Computed values

HSE06+D3(BJ) predicts that V4Se7S (P3m1) (spins ferromagnetic) has a near-Fermi-level density of states (DOS, window half-width ≈ 0.4 eV) of 0.293 states/eV per atom, a spin polarization near EF of 47.52 % and a maximum atom-resolved spin moment of 1.442 μB.

r²SCAN predicts that Al7As5Sb2 (R3m, no. 160) has a theoretical band-gap energy of 0.79 eV.